Calculated properties

diamond(100)-(2×1):F, one F on each dimer atom, etch step (*C)2(*CF)CF + F(g) → (*C)(*CF)CF2 + *C• (F• breaking the C-C back bond), 1.01 nm² cell by r2SCAN+rVV10 → qTS(F) of the reacting atom (Bader) -0.43 e